Simulation summary

At the r2SCAN + Boltzmann transport with electron-phonon scattering level, PdCd in P4/mmm (remark: this method missed its lab check) shows an a-axis phonon-limited resistivity at 295 K of 4.31 μΩ-cm, an electron-phonon resistivity at 295 K along [001] of 2.21 μΩ-cm, a phonon-limited ρ (295 K, from direction-averaged σ) of 3.28 μΩ-cm and a phonon-limited electron mean free path at 295 K, calculated as ρλ divided by the phonon-limited resistivity of 35.4 nm.
According to r2SCAN + Boltzmann transport, CaNiN in P42/mmc (remark: this method missed its lab check) has an a-axis phonon-limited resistivity at 295 K of 2.69 μΩ-cm, an electron-phonon resistivity at 295 K along [001] of 115 μΩ-cm and a direction-averaged phonon-limited resistivity at 295 K of 3.98 μΩ-cm.
At the RPBE + Boltzmann transport level, ScNi2Si2 in I4/mmm (remark: the same calculation in r2SCAN missed its lab check) shows an a-axis phonon-limited resistivity at 295 K of 21.7 μΩ-cm, an electron-phonon resistivity at 295 K along [001] of 11.2 μΩ-cm and a direction-averaged phonon-limited resistivity at 295 K of 16.5 μΩ-cm.
According to PBEsol + Boltzmann transport with electron-phonon scattering, MgAgAs-type YAuPb (remark: the same calculation in r2SCAN missed its lab check; its Fermi surface is small, so slight doping could change this greatly; it has a gap, or nearly one, in some functional, so may be no metal; may not be converged) has an intrinsic (phonon-limited) resistivity ρ at 295 K of 170 μΩ-cm and a phonon-limited electron mean free path at 295 K, calculated as ρλ divided by the phonon-limited resistivity of 24.2 nm.
At the RPBE + Boltzmann transport with electron-phonon scattering level, D022 VNi3 in I4/mmm (remark: the same calculation in r2SCAN missed its lab check) shows an a-axis phonon-limited resistivity at 295 K of 15.8 μΩ-cm, an electron-phonon resistivity at 295 K along [001] of 15.5 μΩ-cm, a phonon-limited ρ (295 K, from direction-averaged σ) of 15.7 μΩ-cm and a phonon-limited electron mean free path at 295 K, calculated as ρλ divided by the phonon-limited resistivity of 7.77 nm.
At the RPBE + Boltzmann transport level, Re2C in P6_3/mmc (remark: the same calculation in r2SCAN missed its lab check) shows an a-axis phonon-limited resistivity at 295 K of 11.7 μΩ-cm, an electron-phonon resistivity at 295 K along [001] of 4.65 μΩ-cm and a direction-averaged phonon-limited resistivity at 295 K of 7.78 μΩ-cm.
At the r2SCAN + Boltzmann transport level, rock-salt lutetium monosulfide (remark: this method missed its lab check; the phonons aren't converged; the mean free path is too short for Boltzmann transport to be reliable) shows an intrinsic (phonon-limited) resistivity ρ at 295 K of 26.2 μΩ-cm, an intrinsic (phonon-limited) resistivity ρ at 373 K of 33.4 μΩ-cm and an intrinsic (phonon-limited) resistivity ρ at 673 K of 59.6 μΩ-cm.
At the r2SCAN + Boltzmann transport with electron-phonon scattering level, Li2AgPb in F-43m (remark: this method missed its lab check) shows an intrinsic (phonon-limited) resistivity ρ at 295 K of 12.3 μΩ-cm and a phonon-limited electron mean free path at 295 K, calculated as ρλ divided by the phonon-limited resistivity of 10.4 nm.